DFT results

Formula, System, Theory, Remark, Result
"free-standing ZrO2 slab (parent phase: polar orthorhombic Pca21, orientation: (010), cation layers: 3)", "polar c axis, bare surfaces", PBEsol on r2SCAN+rVV10 geometries, not checked against measurements; it may have no barrier to the lower form; only metastable, surface formation energy (mean of both faces) 1.99 J m⁻²; energy difference E − Em (m: bulk monoclinic P21/c phase) 1161.2 meV per cation; abs(E_vac(top face) − E_vac(bottom face)) 0.30 eV
free-standing (101) slab of tetragonal (P42/nmc) HfO2 with 5 cation layers, "Miller indices referred to a 3.6 × 3.6 × 5.2 Å cell, under -3% biaxial strain, clean surfaces", r2SCAN on r2SCAN+rVV10 geometries, not checked against measurements, "surface formation energy (mean of both faces, relative to the equally strained crystal) 1.32 J m⁻²; energy with respect to strain-free monoclinic bulk (P21/c) 475.7 meV per cation; excess energy of the equally strained parent bulk over the zero-strain bulk monoclinic polymorph (P21/c) 128.7 meV per cation; abs(E_vac(top face) − E_vac(bottom face)) 0.00 eV"